| Compound | Symmetry | System | experimental value | Method | Ionization potential [eV] |
|---|---|---|---|---|---|
| CsCl-type CsI(110) slab | Pm-3m, cubic | top layer CsI, then CsI, from the bulk band edges | CsI (Pm-3m): ionisation energy 6.45 eV (photoelectric threshold) | r2SCAN+rVV10 | 5.45 |
| Li4TeO5(1-13) slab | P-1, triclinic | top layer Li4TeO5, then Li4TeO5, from the bulk band edges | - | r2SCAN | 6.64 |